Computed values

compound & theory & remark & ΔE$_{form}$ (ref. CH$_4$(g) and H$_2$(g)) [eV] \\
\hline
Ru(0001) with adsorbed CH$_3$C(C)CHCCH$_2$ & r2SCAN+rVV10//rev-vdW-DF2 & the same calculation in rev-vdW-DF2 missed its lab check & 4.92 \\